PBE+D3(BJ) run on WMoSe2Te2 in P-6m2 finished: m_e* = 0.71 m_e
PBE+D2 run on Be3CS in P3m1 (remark: doubtful) finished: m_e* = 0.37 m_e
DFT-PBE run on SnGe5Se2Te4 in Cm, +1% uniaxial strain along [001] finished: m_e* = 0.19 m_e
PW91 run on Tl4V2O7 in P-3m1, +1% uniaxial strain along [1-100] (remark: doubtful) finished: m_e* = 1.26 m_e
DFT-PBE run on KNaNb2O6 in R3m, +1.2% shear strain between [0001] and [1-100] finished: m_e* = 0.78 m_e
DFT (LDA) run on cubic perovskite BaTiO3, -3.6% uniaxial strain along [110] finished: m_e* = 0.53 m_e [observed: unstrained BaTiO3 (phase not stated): electron mass = 10 m_e (smallest effective mass, slightly oxygen-deficient)]
PBE+D3 run on SiCO4 in C2221, -1.2% uniaxial strain along [001] finished: m_e* = 0.57 m_e
DFT-PBEsol run on Cs2Pb2Cl3I3 in Pmm2 finished: m_e* = 0.25 m_e
DFT-PBEsol run on Ca2AsBr in P-6m2 finished: m_e* = 0.25 m_e
PBE+D3(BJ) run on WMoS4 in P-6m2 finished: m_e* = 0.56 m_e
PBE+D3(BJ) run on InAlN2 in Pmn21, +3% biaxial strain in the (001) plane finished: m_e* = 0.16 m_e
DFT-PBEsol run on MoSeTe in P-6m2, +1.5% biaxial strain in the (0001) plane (remark: doubtful: the gap is so narrow that the bands may be inverted) finished: m_e* = 0.70 m_e
DFT-PBE run on LiAsO2 in R-3m finished: m_e* = 0.41 m_e
rev-vdW-DF2 run on AlB2N3 in Cmcm finished: m_e* = 0.59 m_e
DFT-PBE run on GaAlO3 in R3c, +0.8% biaxial strain in the (0001) plane finished: m_e* = 0.31 m_e
DFT-PBE run on SrZn3O4 in R-3m finished: m_e* = 0.23 m_e
LAK run on LaBiAl2O6 in P4/mmm, on the lattice of LaYAl2O6 finished: m_e* = 0.46 m_e
mBJ run on KNaH4N2 in Pm finished: m_e* = 0.62 m_e
DFT-PBE run on LiC in Immm, -0.75% biaxial strain in the (100) plane finished: m_e* = 0.60 m_e
DFT-r2SCAN run on Sr2InVO6 in Fm-3m finished: m_e* = 2.30 m_e
DFT-r2SCAN run on Pb2HfZrO6 in Fm-3m finished: m_e* = 0.29 m_e
PW91 run on InGaAl2S6 in R3 finished: m_e* = 0.17 m_e
TPSS run on Y2O3 in P-421c, +2.4% biaxial strain in the (110) plane, other dimensions held finished: m_e* = 0.52 m_e
PBE+D3(BJ) run on Mg2H2SnO5 in Imm2 finished: m_e* = 0.47 m_e